DFT results

formula	symmetry	functional	largest spin moment on one atom [μB]
NiV2O6	C2/m	DFT (LDA)	1.474